| compound | system | theory | remark | initial-state ΔBE(O 1s) vs. the O mean in the defect-free film [eV] | change in the atom's initial-state O 1s binding energy on introducing the defect [eV] |
|---|---|---|---|---|---|
| amorphous InGaZnO4 | O atom (bonded to 1 In, 1 Ga and 1 Zn; 2.71 Å from the defect) at an O vacancy holding one H (charge +1; as H on metal; the missing O was bonded to 1 Ga and 2 Zn; nearest metals Ga at 1.7 Å, Zn at 2.2 Å, Zn at 2.3 Å, Ga at 3.2 Å and Ga at 3.4 Å) | r²SCAN | not checked against measurements; a learned potential made the glass; without the cell's charged background, about 0.2 eV higher per unit of positive charge; with the core hole its sign may differ | 0.41 | 0.20 |